Calculated properties

Formula; System; Theory; Ge 4s contribution to the orbital from which the electron is removed in vertical ionisation [%]; F 2p contribution to the orbital from which the electron is removed in vertical ionisation [%]; Ge 4p contribution to the orbital from which the electron is removed in vertical ionisation [%]; Proportion of the orbital vacated on vertical ionisation lying outside the occupied shells of the free atoms [%]; rms radius of the orbital vacated by ionization without geometry relaxation [Å]
gaseous GeF3; name: trifluorogermyl radical; ωB97M-V//ωB97X-D3(BJ); 38; 35; 22; 5; 1.5